DFT results

HSE06 on r²SCAN+rVV10 geometries gives antipolar orthorhombic (Pbca) HfO2 with La on 12.5% of the cation sites and compensating vacancies on 3.12% of the O sites, with the dopants filling adjacent cation planes in turn, normal to the polar phase's a axis (no external stress, supercell composition Hf28La4O62) (remark: not checked against measurements) a highest occupied electronic level measured from that of the polar Pca2_1 structure, with energies lined up at the anions of 0.07 eV and a CBO with respect to the polar Pca21 phase, aligned at the anions of 0.35 eV.
HSE06 on r²SCAN+rVV10 geometries gives the non-polar Pbcn phase of Hf0.5Zr0.5O2 with 12.5% of the cations replaced by Sc and 6.25% by Mo (zero external stress, random alloy modelled by one Hf13Zr13Sc4Mo2O64 SQS) (remark: not checked against measurements) a highest occupied electronic level measured from that of the polar Pca2_1 structure, with energies lined up at the anions of -0.31 eV and a CBO with respect to the polar Pca21 phase, aligned at the anions of 0.18 eV.
HSE06 on r²SCAN+rVV10 geometries gives the non-polar Pbcn phase of Hf0.75Zr0.25O2 with 3.12% of the cations replaced by Mg and 1.56% of the O sites vacant for charge compensation (zero external stress, random alloy modelled by one Hf23Zr8MgO63 SQS) (remark: not checked against measurements) a highest occupied electronic level measured from that of the polar Pca2_1 structure, with energies lined up at the anions of -0.33 eV and a CBO with respect to the polar Pca21 phase, aligned at the anions of -0.03 eV.
HSE06 on r²SCAN+rVV10 geometries predicts that monoclinic (P21/c) ZrO2 with Se on 6.25% of the anion sites (stress-free, Zr32O60Se4 cell) (remark: not checked against measurements) has a highest occupied electronic level measured from that of the polar Pca2_1 structure, with energies lined up at the anions of 0.59 eV and a CBO with respect to the polar Pca21 phase, aligned at the anions of 0.07 eV.
HSE06 on r²SCAN+rVV10 geometries predicts that HfO2:C in the monoclinic P21/c phase, C on 1.56% of the anion sublattice, compensating V_O on 1.56% of sites (no external stress, supercell composition Hf32CO62) (remark: not checked against measurements) has a highest occupied electronic level measured from that of the polar Pca2_1 structure, with energies lined up at the anions of -0.03 eV and a CBO with respect to the polar Pca21 phase, aligned at the anions of -0.15 eV.
HSE06 on r²SCAN+rVV10 geometries gives antipolar orthorhombic ZrO2 (Pbca) with 6.25% of the cations replaced by Y and 3.12% of the anions by H (zero external stress, random alloy modelled by one Zr30Y2O62H2 SQS) (remark: not checked against measurements) a highest occupied electronic level measured from that of the polar Pca2_1 structure, with energies lined up at the anions of -0.08 eV and a CBO with respect to the polar Pca21 phase, aligned at the anions of -0.18 eV.